crystal; system; method; remark; result
Si(100)-(2×1), with one H on each dimer atom; etch step (*Si)2(*SiH)Si• + HCl(g) → (*Si)2(*SiH)SiCl + H(g) (the dangling bond taking Cl from HCl), 1.18 nm² cell; transition-state theory on r²SCAN+rVV10; "this method missed its lab check on barriers; semilocal DFT tends to lower or remove radicals' barriers"; "decadic logarithm of the barrier-crossing frequency per vacant site in s⁻¹ from the gas at 1 Torr and 25 °C -3.3; decadic logarithm of the barrier-crossing frequency per vacant site in s⁻¹ from the gas at 1 Torr and 250 °C -0.1; decadic logarithm of the barrier-crossing frequency per vacant site in s⁻¹ from the gas at 1 Torr and 600 °C 1.7; log10(k/s⁻¹) for barrier crossing from the adsorbed state at 25 °C 2.2; log10(k/s⁻¹) for barrier crossing from the adsorbed state at 250 °C 6.9"
α-cristobalite SiO2(101) with 4.9 single silanols per nm²; "reaction O-SiH2(NMe2)* + H2O → O-SiH2(OH)* + HNMe2 (co-reactant's ligand exchange; following O-H* + SiH2(NMe2)2 → O-SiH2(NMe2)* + HNMe2; the grafted Si is bonded to one O of the surface), 1.63 nm² cell"; transition-state theory on rev-vdW-DF2//r²SCAN+rVV10; r2SCAN+rVV10 missed its lab check on barriers; "log10 of the number of barrier crossings per second per free site from the gas at 1 Torr and 100 °C 1.3; log10 of the number of barrier crossings per second per free site from the gas at 1 Torr and 200 °C 1.2; log10 of the number of barrier crossings per second per free site from the gas at 1 Torr and 300 °C 1.1; log10 of the number of barrier crossings per second per free site from the gas at 1 Torr and 400 °C 1.0; log10(k/s⁻¹) from the adsorbed state at 100 °C 4.2; log10(k/s⁻¹) from the adsorbed state at 200 °C 5.7"
bare Ge(111), with adatoms and rest atoms (2×2); etch step CH2F2(g) → CH2F (on 1 Ge) + F (on 1 Ge) (CH2F2 breaking its C-F bond), 1.66 nm² cell; transition-state theory on HSE06-D3(BJ)//r²SCAN+rVV10; not checked against measurements; "decadic logarithm of the barrier-crossing frequency per vacant site in s⁻¹ from the gas at 1 Torr and 25 °C -18.4; decadic logarithm of the barrier-crossing frequency per vacant site in s⁻¹ from the gas at 1 Torr and 250 °C -9.8; decadic logarithm of the barrier-crossing frequency per vacant site in s⁻¹ from the gas at 1 Torr and 600 °C -4.9; log10(k/s⁻¹) for barrier crossing from the adsorbed state at 25 °C -12.0; log10(k/s⁻¹) for barrier crossing from the adsorbed state at 250 °C -2.1; log10(k/s⁻¹) for barrier crossing from the adsorbed state at 600 °C 3.2"